Simulation summary

Calculations on the S–Cl pair (neutral atoms, isolated) (lowest electronic state found, relative to the separate atoms) with scalar-relativistic CCSD(T) (remark: not checked against measurements) yield an interatomic potential at 1.6 Å of 0.160 eV and an interatomic potential at 1.8 Å of -2.302 eV.
With scalar-relativistic Hartree-Fock, we obtain for the Zn–Pb pair (neutral atoms, isolated) (lowest electronic state found, relative to the separate atoms) (remark: not checked against measurements) an interatomic potential at 0.35 Å of 8572.7 eV, an interatomic potential at 0.4 Å of 5896.3 eV, an interatomic potential at 0.45 Å of 4176.4 eV, an interatomic potential at 0.5 Å of 2995.8 eV, an interatomic potential at 0.6 Å of 1578.9 eV and an interatomic potential at 0.7 Å of 888.8 eV.
Calculations on the Cu–Pb pair (neutral atoms, isolated) (lowest electronic state found, relative to the separate atoms) with scalar-relativistic CCSD(T) (remark: not checked against measurements; lacks spin-orbit coupling, which matters here) yield an interatomic potential at 1 Å of 199.7 eV, an interatomic potential at 1.1 Å of 125.6 eV, an interatomic potential at 1.2 Å of 78.57 eV, an interatomic potential at 1.3 Å of 49.32 eV, an interatomic potential at 1.4 Å of 30.96 eV and an interatomic potential at 1.5 Å of 19.29 eV.
With scalar-relativistic PBE0, we obtain for the Fe–Cs pair (neutral atoms, isolated) (lowest electronic state found, relative to the separate atoms) (remark: not checked against measurements) an interatomic potential at 2.2 Å of 0.905 eV, an interatomic potential at 2.4 Å of 0.181 eV and an interatomic potential at 2.6 Å of -0.221 eV.
Calculations on an isolated neutral Cd–Cd atom pair (lowest electronic state found, relative to the separate atoms) with scalar-relativistic CCSD(T) (remark: not checked against measurements) yield an interatomic potential at 1.1 Å of 175.2 eV, an interatomic potential at 1.2 Å of 116.6 eV, an interatomic potential at 1.3 Å of 77.21 eV, an interatomic potential at 1.4 Å of 50.78 eV, an interatomic potential at 1.5 Å of 33.65 eV and an interatomic potential at 1.6 Å of 22.30 eV.
With scalar-relativistic ωB97M-V, we obtain for the H–Te pair (neutral atoms, isolated) (lowest electronic state found, relative to the separate atoms) (remark: not checked against measurements) an interatomic potential at 1.2 Å of 0.794 eV, an interatomic potential at 1.3 Å of -1.055 eV and an interatomic potential at 1.4 Å of -2.134 eV.
Calculations on the Sb–Os pair (neutral atoms, isolated) (lowest electronic state found, relative to the separate atoms) with scalar-relativistic ωB97M-V (remark: not checked against measurements; lacks spin-orbit coupling, which matters here) yield an interatomic potential at 1.1 Å of 196.5 eV, an interatomic potential at 1.2 Å of 127.5 eV, an interatomic potential at 1.3 Å of 83.23 eV, an interatomic potential at 1.4 Å of 53.78 eV, an interatomic potential at 1.5 Å of 34.60 eV and an interatomic potential at 1.6 Å of 21.26 eV.
With scalar-relativistic ωB97M-V, we obtain for the O–Zn pair (neutral atoms, isolated) (lowest electronic state found, relative to the separate atoms) (remark: not checked against measurements) an interatomic potential at 1.5 Å of -0.510 eV and an interatomic potential at 1.6 Å of -1.091 eV.
With scalar-relativistic r2SCAN, we obtain for the V–Pb pair (neutral atoms, isolated) (lowest electronic state found, relative to the separate atoms) (remark: not checked against measurements) an interatomic potential at 0.7 Å of 776.9 eV, an interatomic potential at 0.8 Å of 464.8 eV and an interatomic potential at 0.9 Å of 291.9 eV.
Calculations on an isolated pair of neutral Mg atoms (lowest electronic state found, relative to the separate atoms) with scalar-relativistic LDA (remark: not checked against measurements) yield an interatomic potential at 2.4 Å of 0.753 eV, an interatomic potential at 2.6 Å of 0.275 eV, an interatomic potential at 2.8 Å of 0.008 eV, an interatomic potential at 3 Å of -0.130 eV and an interatomic potential at 3.25 Å of -0.197 eV.
Calculations on an isolated pair of neutral F and Rb atoms (lowest electronic state found, relative to the separate atoms) with scalar-relativistic LDA (remark: not checked against measurements) yield an interatomic potential at 1 Å of 47.66 eV, an interatomic potential at 1.1 Å of 28.63 eV, an interatomic potential at 1.2 Å of 17.14 eV, an interatomic potential at 1.3 Å of 9.750 eV, an interatomic potential at 1.4 Å of 4.664 eV and an interatomic potential at 1.5 Å of 1.041 eV.
With scalar-relativistic ωB97M-V, we obtain for an isolated pair of neutral Cd and In atoms (lowest electronic state found, relative to the separate atoms) (remark: not checked against measurements) an interatomic potential at 0.35 Å of 8952.9 eV, an interatomic potential at 0.4 Å of 6188.3 eV, an interatomic potential at 0.45 Å of 4481.6 eV, an interatomic potential at 0.5 Å of 3342.7 eV, an interatomic potential at 0.6 Å of 1906.2 eV and an interatomic potential at 0.7 Å of 1096.5 eV.
With scalar-relativistic r2SCAN, we obtain for an isolated pair of neutral Ni and Tl atoms (lowest electronic state found, relative to the separate atoms) (remark: not checked against measurements) an interatomic potential at 0.35 Å of 7992.8 eV, an interatomic potential at 0.4 Å of 5457.4 eV, an interatomic potential at 0.45 Å of 3856.1 eV, an interatomic potential at 0.5 Å of 2780.3 eV, an interatomic potential at 0.6 Å of 1472.1 eV and an interatomic potential at 0.7 Å of 815.1 eV.
Calculations on the Ta–Bi pair (neutral atoms, isolated) (lowest electronic state found, relative to the separate atoms) with scalar-relativistic LDA (remark: not checked against measurements; lacks spin-orbit coupling, which matters here) yield an interatomic potential at 1.2 Å of 146.2 eV, an interatomic potential at 1.3 Å of 96.24 eV, an interatomic potential at 1.4 Å of 62.98 eV, an interatomic potential at 1.5 Å of 41.03 eV, an interatomic potential at 1.6 Å of 26.41 eV and an interatomic potential at 1.8 Å of 9.288 eV.
Calculations on the F–Nb pair (neutral atoms, isolated) (lowest electronic state found, relative to the separate atoms) with scalar-relativistic ωB97M-V (remark: not checked against measurements) yield an interatomic potential at 0.2 Å of 7073.3 eV, an interatomic potential at 0.25 Å of 4434.3 eV, an interatomic potential at 0.3 Å of 2895.1 eV, an interatomic potential at 0.35 Å of 1966.8 eV, an interatomic potential at 0.4 Å of 1387.9 eV and an interatomic potential at 0.45 Å of 1011.9 eV.
Calculations on an isolated pair of neutral Si and Mo atoms (lowest electronic state found, relative to the separate atoms) with scalar-relativistic CCSD(T) (remark: not checked against measurements) yield an interatomic potential at 1.2 Å of 42.55 eV, an interatomic potential at 1.4 Å of 16.40 eV, an interatomic potential at 1.5 Å of 9.637 eV, an interatomic potential at 1.6 Å of 5.204 eV, an interatomic potential at 1.8 Å of 0.384 eV and an interatomic potential at 2 Å of -1.395 eV.
With scalar-relativistic LDA, we obtain for the Ca–Zr pair (neutral atoms, isolated) (lowest electronic state found, relative to the separate atoms) (remark: not checked against measurements) an interatomic potential at 0.25 Å of 8535.9 eV, an interatomic potential at 0.3 Å of 5626.2 eV, an interatomic potential at 0.35 Å of 3915.3 eV, an interatomic potential at 0.4 Å of 2704.0 eV, an interatomic potential at 0.45 Å of 1922.8 eV and an interatomic potential at 0.5 Å of 1413.7 eV.
With scalar-relativistic LDA, we obtain for the Cu–Re pair (neutral atoms, isolated) (lowest electronic state found, relative to the separate atoms) (remark: not checked against measurements; lacks spin-orbit coupling, which matters here) an interatomic potential at 1 Å of 146.6 eV, an interatomic potential at 1.1 Å of 88.91 eV, an interatomic potential at 1.2 Å of 54.26 eV, an interatomic potential at 1.3 Å of 33.31 eV, an interatomic potential at 1.4 Å of 20.22 eV and an interatomic potential at 1.5 Å of 12.01 eV.
With scalar-relativistic Hartree-Fock, we obtain for an isolated pair of neutral F and Os atoms (lowest electronic state found, relative to the separate atoms) (remark: not checked against measurements) an interatomic potential at 0.2 Å of 10630.6 eV, an interatomic potential at 0.25 Å of 6546.8 eV, an interatomic potential at 0.3 Å of 4219.8 eV, an interatomic potential at 0.35 Å of 2804.4 eV, an interatomic potential at 0.4 Å of 1937.2 eV and an interatomic potential at 0.45 Å of 1380.7 eV.
Calculations on an isolated pair of neutral S and I atoms (lowest electronic state found, relative to the separate atoms) with scalar-relativistic MP2 (remark: not checked against measurements) yield an interatomic potential at 1.6 Å of 10.87 eV, an interatomic potential at 1.8 Å of 2.236 eV, an interatomic potential at 2 Å of -1.184 eV and an interatomic potential at 2.2 Å of -2.210 eV.
With scalar-relativistic LDA, we obtain for the Sn–Bi pair (neutral atoms, isolated) (lowest electronic state found, relative to the separate atoms) (remark: not checked against measurements; lacks spin-orbit coupling, which matters here) an interatomic potential at 1.2 Å of 146.7 eV, an interatomic potential at 1.3 Å of 94.48 eV, an interatomic potential at 1.4 Å of 61.06 eV, an interatomic potential at 1.5 Å of 39.32 eV, an interatomic potential at 1.6 Å of 24.95 eV and an interatomic potential at 1.8 Å of 8.838 eV.
With scalar-relativistic CCSD(T), we obtain for an isolated pair of neutral Fe and Ru atoms (lowest electronic state found, relative to the separate atoms) (remark: not checked against measurements) an interatomic potential at 0.7 Å of 535.3 eV, an interatomic potential at 0.8 Å of 299.1 eV, an interatomic potential at 0.9 Å of 173.5 eV, an interatomic potential at 1.1 Å of 60.02 eV, an interatomic potential at 1.3 Å of 18.83 eV and an interatomic potential at 1.4 Å of 9.864 eV.
Calculations on an isolated pair of neutral K and W atoms (lowest electronic state found, relative to the separate atoms) with scalar-relativistic PBE0 (remark: not checked against measurements; lacks spin-orbit coupling, which matters here) yield an interatomic potential at 1.6 Å of 12.77 eV, an interatomic potential at 1.8 Å of 5.957 eV, an interatomic potential at 2 Å of 2.780 eV, an interatomic potential at 2.2 Å of 1.161 eV, an interatomic potential at 2.4 Å of 0.200 eV and an interatomic potential at 2.6 Å of -0.392 eV.
Calculations on the Cu–I pair (neutral atoms, isolated) (lowest electronic state found, relative to the separate atoms) with scalar-relativistic Hartree-Fock (remark: not checked against measurements) yield an interatomic potential at 0.3 Å of 9368.5 eV, an interatomic potential at 0.35 Å of 6296.4 eV, an interatomic potential at 0.4 Å of 4430.9 eV, an interatomic potential at 0.45 Å of 3145.8 eV, an interatomic potential at 0.5 Å of 2239.8 eV and an interatomic potential at 0.6 Å of 1221.4 eV.